[r2SCAN+rVV10] Ba8N2S in C2/m: states at the Fermi level = 0.18 per eV per atom
[r2SCAN + SOC] Mn2RuSe4 in C2/m, no. 12: orbital moments (spins along b, Mn) = 0.023 μB, orbital moments (spins along b, Ru) = 0.035 μB, orbital moments (spins along [1 0 −0.29], Mn) = 0.017 μB, orbital moments (spins along [1 0 −0.29], Ru) = 0.023 μB
[r2SCAN + SOC] Zr2Mn in P-3m1, no. 164: magnetic anisotropy constant = 0.32 MJ/m³, magnetic anisotropy energy = 0.12 meV per magnetic atom
[r²SCAN] Ba8In in I4/mmm, no. 139: field gradient's asymmetry (In) = 0.00
[revPBE] C15 MgCu2: isotropic shear modulus = 36.2 GPa, isotropic Young's modulus = 95.1 GPa, isotropic Poisson's ratio = 0.315, elastic constant C11 = 123 GPa, elastic constant C12 = 67.2 GPa, elastic constant C13 = 67.2 GPa; vs experimental value: shear modulus = 36 GPa (Voigt average from measured stiffnesses), C11 = 125 GPa, C12 = 71.7 GPa
[r2SCAN+rVV10] Au3HfTe4 in P-43m, no. 215, 197Au Mössbauer spectroscopy: quadrupole splitting (Au) = -0.93 mm/s, field gradient Vzz (Au) = -8.77 ×10²¹ V/m², field gradient's asymmetry (Au) = 0.00
[r²SCAN] InGa in C2/m: energy above hull = 73 meV/atom
[HSE06 + SOC] BaHfOS2 in P4/mmm, no. 123: undoped carriers of each sign (900 K) = 2.3e+14 per cm³
[r²SCAN] BaFeN2 in C2/c, no. 15: energy above hull = 43 meV/atom
[r²SCAN] SrAu2Zn2In in P-3m1, no. 164: field gradient Vzz (Au) = 15.7 ×10²¹ V/m², field gradient's asymmetry (Au) = 0.00
[DD-RSH-CAM] Ag2GeS3 in Cmc21, no. 36, Ge-site vanadium: transition level above valence band (0/-1) = 0.76 eV, transition level below conduction band (0/-1) = 1.30 eV
[r2SCAN with HSE06 band edges] cubic perovskite strontium metasilicate, O-site C (CO), at the defect's most favorable μ limit (remark: further charges may be stable): formation energy with Fermi level at valence band top (charge +2) = 0.50 eV
[HSE06] Ta2O5 in Cm, W on Ta's site, site 2a at 0.48 0 0.45: transition level above valence band (+1/0) = 3.52 eV, transition level below conduction band (0/-1) = 0.47 eV
[r²SCAN] TbIrGe2 in Immm, no. 71: field gradient Vzz (Ir) = -15.5 ×10²¹ V/m², field gradient's asymmetry (Ir) = 0.76, quadrupole coupling size (Ir) = 306 MHz, highest NQR line (Ir) = 167 MHz
[r2SCAN with HSE06's shift] amorphous Sb26Ge5Te69 (remark: a learned potential made the glass; this method failed a lab check: Tauc gap, between like materials): calculated Tauc gap = 0.582 eV
[r²SCAN] HfTiAuIn in P4mm, no. 99, 197Au Mössbauer spectroscopy: quadrupole splitting (Au) = -2.59 mm/s, field gradient Vzz (Au) = -24.4 ×10²¹ V/m², field gradient's asymmetry (Au) = 0.00
[r2SCAN + SOC] MnInAlF6 in P312, no. 149: magnetic anisotropy constant = -0.013 MJ/m³, magnetic anisotropy energy = -0.012 meV per magnetic atom
[r²SCAN] ZrV2Mn3 in P4/mmm, no. 123 (remark: may be wrong, to judge by measurements): Curie temperature = 2540 K, mean field temperature = 3520 K, Curie Weiss temperature = -4600 K, magnon bandwidth = 844 meV, spin wave stiffness = 3330 meV Å², exchange stiffness = 51 pJ/m
[r2SCAN + SOC] RbSrMnBr5 in C2/c, no. 15: orbital moments (spins along [1 0 0.29], Mn) = 0.014 μB, orbital moments (spins along b, Mn) = 0.012 μB
[r2SCAN+rVV10] 1L germanium monosulfide on a vanadium (110) electrode (remark: the sheet didn't stay whole): spacing = 1.734 Å
[r2SCAN with HSE06 band edges] triclinic magnesium pyrovanadate, vacant vanadium site (Va(V)), Wyckoff 2i, x = 0.46, y = 0.15, z = 0.36, growth conditions giving the defect its lowest formation energy: formation energy with Fermi level at valence band top (charge 0) = 5.34 eV, formation energy with Fermi level at valence band top (charge -1) = 7.66 eV, formation energy with Fermi level at valence band top (charge -2) = 10.69 eV
[r²SCAN] amorphous Zr63B20Ti17 (remark: a learned potential made the glass; the density missed its lab check): mean coordination by solid-angle shells = 11.810, mean bond length by solid-angle shells = 2.966 Å
[r2SCAN + SOC] ZrNi9Al2 in P4/mmm, no. 123: magnetic anisotropy constant = 0.0058 MJ/m³, magnetic anisotropy energy = 0.0013 meV per magnetic atom
[r2SCAN + SOC] Zr3VCo8 in R3m, no. 160: orbital moments (spins along c, V) = -0.016 μB, orbital moments (spins along a, V) = -0.014 μB
[G0W0 and the Bethe-Salpeter equation, for the lowest exciton, which may be dark or indirect] lanthanum oxytelluride in I4/mmm, no. 139, at the r2SCAN geometry (remark: estimated for the indirect exciton, with the direct one at 3.25 eV): calculated optical gap = 2.96 eV
[HSE06] cubic SiGe (110)/chalcopyrite magnesium germanium phosphide (110) heterostructure (remark: not checked against measurements): conduction offset (film less substrate) = 0.13 eV
[r²SCAN] BaPdScS3 in Cmcm, no. 63: shear modulus = 28.3 GPa, universal anisotropy index = 0.59
[r²SCAN] Mg2HfPt9 in P4/mmm, no. 123: field gradient Vzz (Hf) = -1.89 ×10²¹ V/m²
[r²SCAN] Ti2Mn2CoIrSi2 in P-4m2, no. 115, 193Ir Mössbauer spectroscopy: quadrupole splitting (Ir) = 0.28 mm/s, field gradient Vzz (Ir) = 1.81 ×10²¹ V/m², field gradient's asymmetry (Ir) = 0.00
[r2SCAN with HSE06 band edges] molybdenum(VI) oxide in Pna21, no. 33, Mo-site Nb (NbMo): transition level above valence band (+3/+2) = 0.95 eV, transition level below conduction band (+3/+2) = 2.13 eV
[r²SCAN] VRuRhGe in I-4m2, no. 119: Curie Weiss temperature = 24 K
[r²SCAN] Sc2Ir2Ga3 in C2/m, no. 12, 193Ir Mössbauer spectroscopy: quadrupole splitting (Ir) = 2.54 mm/s, field gradient Vzz (Ir) = 14.9 ×10²¹ V/m², field gradient's asymmetry (Ir) = 0.82